Calculated properties

DFT-PBEsol gives Cu substituting for Fe in Mn3FeB4 (space group Pm) (1 in 4) a unit-cell parameter a of 4.045 Å, a b-axis length of 2.959 Å, a lattice constant c of 5.364 Å, an average distance from the dopant site to its 7 nearest neighbors of 2.181 Å and a volumetric strain based on volume per atom of 0.211 %.
GAM gives RuPt₈ (space group I4/mmm) a computed E_gap of 0.0 eV.